Task: estimate the r²SCAN+D4 result for InGa$_{3}$PSb$_{3}$ in Amm2.
Answer: electronic density of states near the Fermi level (within about 0.2 eV) 0.049 states/eV per atom